Computed values

Ta6FeRu in I4/mmm, No. 139 by DFT (r2SCAN) -> number of electrons in occupied 5d states per Ta atom 4.0, centre of gravity of the occupied Ta 5d states with respect to the Fermi energy -2.32 eV, number of electrons in occupied 3d states per Fe atom 6.8, centre of gravity of the occupied Fe 3d states with respect to the Fermi energy -2.16 eV, number of electrons in occupied 4d states per Ru atom 7.3, centre of gravity of the occupied Ru 4d states with respect to the Fermi energy -3.28 eV
Pd3Cu2In2 in C2/m, No. 12 by DFT (r2SCAN) -> number of electrons in occupied 4d states per Pd atom 9.4, centre of gravity of the occupied Pd 4d states with respect to the Fermi energy -3.05 eV, number of electrons in occupied 3d states per Cu atom 9.8, centre of gravity of the occupied Cu 3d states with respect to the Fermi energy -2.71 eV, number of electrons in occupied 5s states per In atom 1.1, centre of gravity of the occupied In 5s states with respect to the Fermi energy -6.46 eV
Ca2LaSnN in P4/mmm, No. 123 by DFT (r2SCAN) -> number of electrons in occupied 5p states per Sn atom 3.8, centre of gravity of the occupied Sn 5p states with respect to the Fermi energy -1.45 eV, number of electrons in occupied 2p states per N atom 4.5, centre of gravity of the occupied N 2p states with respect to the Fermi energy -2.50 eV
KGeI2Cl in P21/m by r2SCAN+rVV10 -> number of electrons in occupied 3p states per K atom 6.0, DOS-weighted average of E − E_VBM over occupied K 3p states -13.14 eV, number of electrons in occupied 4s states per Ge atom 1.9, DOS-weighted average of E − E_VBM over occupied Ge 4s states -6.14 eV, number of electrons in occupied 4p states per Ge atom 1.8, number of electrons in occupied 5p states per I atom 5.4